According to r2SCAN+rVV10, a single Ir adatom on 1.5% biaxially tensile-strained Cu(110) (remark: this method missed its lab check on metal adatoms; the adatom is metastable, as it's lower once it enters or rearranges the surface) has an adatom adsorption energy, E<sub>ads</sub> = E(slab+atom) − E(slab) − E(atom) of -5.581 eV.